{"formula": "Cs2 I6 In1 La1", "sg": "P4/mmm", "xc": "r2SCAN+D3(BJ)", "theoretical band-gap energy [eV]": 0.00}
{"formula": "Ag3 Al2 La1", "sg": "P6/mmm", "xc": "HSE", "theoretical band-gap energy [eV]": 0.00}
{"formula": "Cu1 Ga2 In2 O8 Zn1", "sg": "Pm", "case": "-1% uniaxial strain along [010]", "xc": "r²SCAN", "remark": "doubtful: the gap is so narrow that the bands may be crossed or inverted", "theoretical band-gap energy [eV]": 0.09}
{"formula": "Cl6 K1 Na1 Sr2", "sg": "R3", "xc": "LC-ωPBE", "theoretical band-gap energy [eV]": 12.03}